DFT results

Calculations on Y11Al2Ge8 (I4/mmm, no. 139) with DFT-r2SCAN yield an elastic constant (C11) of 147 GPa, an elastic constant (C12) of 47.5 GPa, an elastic constant (C13) of 46.5 GPa, an elastic constant (C33) of 117 GPa, an elastic constant (C44) of 38.9 GPa and an elastic constant (C66) of 59.3 GPa.

Calculations on Y4Pt3Ga (Pmm2, no. 25) with DFT-r2SCAN yield a permittivity at 633 nm (ε1) of -4.0 and a permittivity at 633 nm (ε2) of 11.